MACE-MPA-0 (machine-learned potential) gives SrBaSeSO₈ (P3m1, trigonal) (remark: doubtful: the cell and its end members may not have kept one structure) an enthalpy of mixing ΔH_mix from the P3̄m1 end members BaSrS₂O₈ and BaSrSe₂O₈ of 6.988 meV per atom.